| Compound | Symmetry | System | Method | Result |
|---|---|---|---|---|
| VNi2Ga | Fm-3m | Mo substituting for V, 1 in 8 | HSE06 | density of states within about 0.4 eV of the Fermi level 0.444 states/eV per atom |
| (110) ScPd6Ga2 surface | C2/m | 7.7 Å thin film | TM | calculated band gap 0.0 eV |
| Y3AgIn3Ge2 | P31m | neutral Ag interstitial, 27-atom cell | HSEsol | density of states within about 0.4 eV of the Fermi level 0.358 states/eV per atom |
| TiNi8 | I4/mmm | - | SOGGA | density of states within about 0.4 eV of the Fermi level 1.299 states/eV per atom; spin polarisation near the Fermi level -28.04 %; largest spin moment on one atom 0.303 μB |
| Hf4Ni3P8 | P-4m2 | - | rev-vdW-DF2 | density of states within about 0.4 eV of the Fermi level 0.413 states/eV per atom |
| GaPbIO6 | P312 | - | PBEsol | mean electron mass 0.48 m_e |
| ZrTeS4 | - | 2D sheet | TM | calculated widest gap near the Fermi level 1.333 eV; calculated gap between filled and empty levels 1.333 eV |
| Sr2Pd6Ge3 | P31m | Sr-site Zr (Zr_{Sr}), substitution level 1/6 | r2SCAN | density of states within about 0.4 eV of the Fermi level 0.492 states/eV per atom |